V5Mn2B7 (space group Cmmm)
functional: GGA-PBE
lattice constant a: 7.563 Å
lattice constant b: 12.44 Å
lattice constant c: 2.956 Å

Zn2GeSiN4 (space group P21), +1.5% biaxial strain in the (100) plane
functional: GGA-PBE
lattice constant a: 5.350 Å
lattice constant b: 5.230 Å
lattice constant c: 6.502 Å
density: 5.249 g/cm³
mean distance to the nearest neighbour: 1.866 Å
shortest distance from Ge to its first shell of neighbours: 1.871 Å

Mg3ZnO4 (space group R3m)
functional: GGA-PBE
lattice constant a: 3.007 Å
lattice constant c: 60.24 Å
density: 4.273 g/cm³
mean distance to the nearest neighbour: 2.131 Å
shortest distance from Zn to another atom: 2.152 Å

NiAs-type MoN (space group P6_3/mmc), +1% biaxial strain in the (0001) plane
functional: GGA-PBE
lattice constant a: 2.883 Å
lattice constant c: 5.658 Å
density: 8.964 g/cm³
mean distance to the nearest neighbour: 2.184 Å
shortest distance from N to its first shell of neighbours: 2.184 Å
longest distance from N to its first shell of neighbours: 2.184 Å
experiment: unstrained MoN (hexagonal): density = 9.18 g/cm³ (theoretical (full) density)